When the Hf-Ca pair ($\mathrm{Hf_{Al}}$–$\mathrm{Ca_{Al}}$) in 2H-aluminum nitride (charge -1, spin 1/2, about C1 symmetry, nucleus: Al with 4 N at 1.81 to 1.90 Å, 3.29 Å from the atom with the most spin) is calculated with r²SCAN on HSE06 geometries (remark: the isotropic part lacks core polarization), the ²⁷Al isotropic hyperfine coupling constant is 35.9 MHz and the ²⁷Al dipolar hyperfine coupling b (A$_∥$ = a$_{iso}$ + 2b) is 1.67 MHz.